First-principles data

Calculations on DEZ adsorbed on the clean Rh(111) surface (coverage 1.01 per nm², reacted: split into ZnC2H5 (on Rh) and C2H5 (on Rh), 1 Zn-C bond opened) with r2SCAN+rVV10 yield a shortest bond from adsorbate Zn to surface Rh of 2.56 Å, a shortest bond from adsorbate C to surface Rh of 2.10 Å and a shortest bond from adsorbate H to surface Rh of 1.87 Å.